DFT results

[r2SCAN molecular dynamics] non-crystalline SiO2 having 1.4 free OH groups per nm² of surface, one impact of a neutral 25 eV Ne atom, impacting along the normal, with in-plane distances of 0.34 Å from O (0.6 Å below the surface top) and 1.46 Å from Si (1.2 Å below the surface top), at 0 K (remark: the total energy wasn't well conserved; one trajectory, not a mean; a learned potential made the glass): kinetic energy of the atoms remaining in or on the target in the last MD frame (388 fs) = 6.26 eV, potential energy change at the end of the simulation (388 fs) = 8.35 eV, final energy loss to the surrounding solid through damping after 388 fs = 9.86 eV
[r2SCAN molecular dynamics] adsorbate-free W(100), one impact of a neutral 8 eV He atom, normal incidence, impact line 1.87 Å from a top W atom and 0.60 Å from another W atom 1.5 Å below the top, slab at 0 K (remark: one trajectory, not a mean): kinetic energy of the atoms remaining in or on the target in the last MD frame (123 fs) = 0.40 eV, potential energy change at the end of the simulation (123 fs) = 0.26 eV, final energy loss to the surrounding solid through damping after 123 fs = 0.04 eV
[r2SCAN molecular dynamics] clean Si0.5Ge0.5(100) with the p(2×2) buckled-dimer reconstruction, one impact of a neutral 15 eV Ar atom, incident along the normal, aimed at a point 0.1 Å from the highest atom, which is Ge, on a line that passes 0.09 Å from Ge at the top and 1.84 Å from Ge 1.7 Å below the top, slab at 0 K (remark: the slab is thin for this impact; one trajectory, not a mean): kinetic energy of the atoms remaining in or on the target in the last MD frame (546 fs) = 2.74 eV, potential energy change at the end of the simulation (546 fs) = 7.54 eV, final energy loss to the surrounding solid through damping after 546 fs = 3.77 eV